Simulation summary

In$_{3}$Pt$_{5}$ [Cmmm] | r²SCAN | Pt 5d contribution to N(E$_{F}$) in states per eV per Pt atom: 0.28 | In 5s contribution to N(E$_{F}$) in states per eV per In atom: 0.038 | In 5p contribution to N(E$_{F}$) in states per eV per In atom: 0.23
BeLuKS$_{3}$ [Cmcm] | r²SCAN | calculated smallest direct gap: 3.08 eV
Ga$_{5}$AuRh$_{6}$ [Cmmm] | r²SCAN | number of 4d electrons per rhodium atom in filled states: 8.4 | DOS-weighted average of E − E$_{F}$ over occupied Rh 4d states: -2.67 eV | number of 5d electrons per gold atom in filled states: 9.6 | DOS-weighted average of E − E$_{F}$ over occupied Au 5d states: -4.72 eV | number of 4s electrons per gallium atom in filled states: 1.0 | DOS-weighted average of E − E$_{F}$ over occupied Ga 4s states: -7.75 eV
MoCa$_{3}$N$_{3}$ [P6$_{3}$/m] | r²SCAN | incompressibility: 51 GPa
KMgAs [P4/nmm] | r2SCAN+rVV10 | number of 3p electrons per potassium atom in filled states: 6.0 | mean energy of the filled potassium 3p states measured from the valence band edge: -14.38 eV | number of 4s electrons per arsenic atom in filled states: 1.8 | mean energy of the filled arsenic 4s states measured from the valence band edge: -9.55 eV | number of 4p electrons per arsenic atom in filled states: 4.9 | mean energy of the filled arsenic 4p states measured from the valence band edge: -1.40 eV
SrAgNiF6 [P21/c] | r2SCAN+U | electron effective mass m$_{e}$* at 20° to [101]: 2.6 m_0 | electron effective mass along b: 6.6 m_0 | electron effective mass m$_{e}$* at 3° to [10$\bar{1}$]: 33 m_0
Ga$_{3}$CrV$_{12}$ [Pmmm] | r²SCAN | magnetic moment: 0.25 Bohr magnetons per atom
AlCu$_{2}$Ba$_{2}$F$_{12}$ [P$\bar{1}$] | r2SCAN shifted to the HSE06 gap | refractive index at 589 nm in a direction 57° from the b axis: 1.35 | n(589 nm) at 16° from the a axis: 1.64 | refractive index (589 nm, 33° from c): 1.71